Computed values

Formula, Space group, Theory, Remark, Result
BaSr3Ga2Nb2O12, P4/nmm, r²SCAN, -, energy above competing phases 3 meV/atom
Hf8Hg3B4Bi5, "P-6m2, hexagonal", r2SCAN+rVV10, with spin-orbit coupling, energy above competing phases 34 meV/atom
Ca16Si3Sb2Te7, "P1, triclinic", r2SCAN+rVV10, -, energy above competing phases 48 meV/atom
Mo4PdAuN2, "P2/m, monoclinic", r²SCAN, -, energy above competing phases 46 meV/atom; states at Fermi level 0.49 per eV per atom
LaBiOS2, "P21/m, monoclinic", r2SCAN+D4, -, energy above competing phases -5 meV/atom
OsC3O3F2, "P31, trigonal", r²SCAN, -, energy above competing phases 22 meV/atom
Ba10(O2)(PO4)6, "P-1, triclinic", r²SCAN, -, energy above competing phases 13 meV/atom
AgAl3AsPS2, "Pmc21, orthorhombic", r²SCAN, -, energy above competing phases 29 meV/atom
TaWFeCoGeSi, "P1, triclinic", r²SCAN, with spin-orbit coupling, energy above competing phases 91 meV/atom
GdSn22SbO48, "Cm, monoclinic", r²SCAN, -, energy above competing phases 20 meV/atom
Nb5VO15, "Cc, monoclinic", r²SCAN, -, energy above competing phases 23 meV/atom
Ba31CaTi7SiN32, P1, r2SCANh, -, energy above competing phases 56 meV/atom
Sr13Bi6O4, "Cm, monoclinic", r²SCAN, -, energy above competing phases 37 meV/atom
Ti3VO6, "R-3, rhombohedral", r²SCAN, -, energy above competing phases 0 meV/atom; states at Fermi level 0.20 per eV per atom
NiPt4Ga2, Ibam, r²SCAN, -, energy above competing phases 77 meV/atom; states at Fermi level 0.42 per eV per atom
Tl2Zn3Se4, "P-4m2, tetragonal", r2SCAN+rVV10, with spin-orbit coupling, energy above competing phases 44 meV/atom
SnV2Br6, C2/m, r2SCAN+rVV10, -, energy above competing phases 78 meV/atom
Ni7Ti9O24, "R3, rhombohedral", r²SCAN, -, energy above competing phases 44 meV/atom; states at Fermi level 0.20 per eV per atom
SrCa3Zr16C12N8, "R-3m, rhombohedral", r²SCAN, -, energy above competing phases 26 meV/atom; cohesive energy 7.00 eV/atom; states at Fermi level 0.07 per eV per atom
α-AlO(OH), -, r²SCAN, -, energy above competing phases -21 meV/atom
Ba23Sr6CuO30, P1, PBE0, -, energy above competing phases 35 meV/atom
La2Th2UO10, "R-3m, rhombohedral", r²SCAN, -, energy above competing phases 1 meV/atom
Ti4NiCd4, I4/mmm, r²SCAN, -, energy above competing phases 144 meV/atom; cohesive energy 3.07 eV/atom; states at Fermi level 0.62 per eV per atom
K8Hg3CdTe4, Pm-3m, r2SCAN+rVV10, with spin-orbit coupling, energy above competing phases 69 meV/atom
Cu3Mg16O19, "P1, triclinic", r2SCAN+U, -, energy above competing phases 22 meV/atom
AgCu2O4, "C2/m, monoclinic", r²SCAN, -, energy above competing phases 67 meV/atom; states at Fermi level 0.33 per eV per atom
HgCd3TeSe3, R3m, r2SCAN+rVV10, with spin-orbit coupling, energy above competing phases 42 meV/atom
CrTe2, "P3m1, trigonal", r2SCAN+rVV10, -, energy above competing phases 57 meV/atom; states at Fermi level 0.50 per eV per atom
Ga2Al4O9, "C2/m, monoclinic", r²SCAN, -, energy above competing phases 9 meV/atom
V7SiO20, "P-1, triclinic", r2SCAN+U, -, energy above competing phases 79 meV/atom
BiSbO3, Pnma, r2SCAN+rVV10, with spin-orbit coupling, energy above competing phases 67 meV/atom
Rb3Ca2F7, "I4/mmm, tetragonal", r2SCAN+rVV10, -, energy above competing phases 5 meV/atom